Within VASP (PBE), 0.8 µm of Ga4AsP3, doped to 1e15 cm⁻³ is found to have a breakdown voltage V_B of 32.6 V, a log₁₀ of the tunnelling current density J_t at the breakdown voltage of -19.6 A/cm², an electron ionization threshold E_th of 2.76 eV and an electron drift velocity under breakdown conditions of 0.670 10⁷ cm/s.
Within DD-r²SCANH with spin-orbit coupling, orthorhombic strontium metaborate (space group No. 60) is found to have a calculated E_g of 9.02 eV.
monoclinic ZnInAlO₄ (space group No. 10) was studied in DFT-r2SCAN, where its atomic volume equals 11.2 Å³ per atom.
PaPtZn2 (space group Fm-3m) was studied in DFT-r2SCAN, where its maximum atomic magnetic moment μ_max equals 0.81 Bohr magnetons, its μ_0M equals 0.00 T, its abs(P(E_F)) equals 0.0 % and its energetic preference for ferromagnetism over the lowest-lying alternative ordering equals -35 meV per magnetic atom.
The (111) surface of SmRu2B2 (space group Fddd) was studied in RPBE, where its ΔE_N (RPBE) equals -0.86 eV.
tetragonal copper(I) tetrathiophosphate (space group No. 121) was studied in r²SCAN+rVV10, where its theoretical density equals 4.29 g/cc, its decomposition energy ΔE_d (compound minus competing phases) equals 22 meV per atom and its cohesive energy E_c equals 3.88 eV/atom.
Within DFT-r2SCAN, HfCoSn (space group F-43m) is found to have an atomic volume of 18.9 Å³ per atom.
orthorhombic Cu₃CdGaS₄ (space group No. 42) was studied in DFT-r2SCAN, where its atomic volume equals 18.6 Å³ per atom.
Within DFT-r2SCAN, tetragonal NdRh₂Sb₂ (space group No. 129) is found to have a ΔE_f of -0.88 eV/atom.
Heusler NdCu₂In was studied in DFT-r2SCAN, where its theoretical density equals 8.38 g/cc, its decomposition energy ΔE_d (compound minus competing phases) equals 36 meV per atom and its density of states at the Fermi energy equals 0.32 per eV per atom.
TmAuO2 (space group P63/mmc) was studied in DFT-r2SCAN (remark: 4f levels left out), where its calculated E_g equals 2.95 eV.
rhombohedral Cs₃C₈ (space group No. 166) was studied in r²SCAN+rVV10, where its ΔE_f equals -0.05 eV/atom.
Within PET-OMat, on slabs that it relaxed and DFT didn't, trigonal LiIrS₂ (space group No. 164) (face: (0 0 1)) is found to have a ⟨γ⟩_Wulff (MLIP-only slab relaxation) of 0.67 J/m2, a Wulff area fraction of the predominant crystal form, from slabs optimized solely with a machine-learned interatomic potential of 35 %, a Wulff shape flatness (slabs relaxed with an MLIP only) of 1.75, an elongation of the equilibrium crystal habit, based on surface slabs optimised with a machine-learned potential alone of 1, an equilibrium morphology sphericity from slabs optimized solely with a machine learning force field of 0.87 and a fraction of the equilibrium crystal shape covered by {001} facets, from slabs relaxed only with a machine-learned potential of 26 %.
Within DFT-r2SCAN, tetragonal Sc₂Ir₅GeB₂ (space group No. 127) is found to have a theoretical density of 14.20 g/cc, a decomposition energy ΔE_d (compound minus competing phases) of -14 meV per atom, a cohesive energy E_c of 6.84 eV/atom and a density of states at the Fermi energy of 0.24 per eV per atom.
Within DFT-HSE06, zincblende indium(III) phosphide is found to have a calculated E_g of 1.42 eV. Measurements on it find a band gap of 1.3 eV (p-type).
The (010) surface plane of orthorhombic RbIrGe (space group No. 63) was studied in DFT-r2SCAN, where its work function Φ equals 1.77 eV.
Within DFT-r2SCAN, orthorhombic Ho₃Ir (space group No. 62) (remark: 4f moments left out) is found to have a magnetic moment per atom of 0.00 μ_B/atom.
orthorhombic Li₃OI (space group No. 63) was studied in DD-r²SCANH with spin-orbit coupling, where its offset of the lowest direct gap above the band gap computed with DD-r²SCANH equals 0.11 eV.
The (011̄1) surface plane of trigonal gallia (space group No. 164) was studied in r²SCAN+rVV10 (remark: perhaps lowered by a distortion), where its surface energy σ equals 0.47 J/m2.
orthorhombic Li₂SrGe (space group No. 59) was studied in DFT-PBE, where its ΔE_f equals -0.43 eV/atom.
tetragonal Rb₂Yb₅Si₁₂ (space group No. 115) was studied in r²SCAN+rVV10, where its theoretical density equals 5.71 g/cc, its decomposition energy ΔE_d (compound minus competing phases) equals 45 meV per atom, its cohesive energy E_c equals 4.17 eV/atom and its density of states at the Fermi energy equals 0.34 per eV per atom.
trigonal HoScCF₂ (space group No. 156) was studied in DFT-r2SCAN, where its atomic volume equals 13.2 Å³ per atom.
rhombohedral Gd₃O₄I (space group No. 166) was studied in BEEF-vdW, where its theoretical density equals 7.29 g/cc.
trigonal Ba₃Ti₂SnO₉ (space group No. 164) was studied in r²SCAN+rVV10, where its ΔE_f equals -3.18 eV/atom.